amorphous Al2O3 surface with an OH density of 7.2 nm⁻², reaction benzotriazole → C6H4N3* + H* (by N-H scission), 1.11 nm² periodic slab model / r2SCAN+rVV10 (remark: one patch of a glass that a learned potential made; other bonds change too; the slab has a lower form) / Bader atomic charge of the Al atom taking part in the reaction, at the transition state: 2.60 e / Bader atomic charge of the O atom taking part in the reaction, at the transition state: -1.34 e / Bader atomic charge of the H atom taking part in the reaction, at the transition state: 0.59 e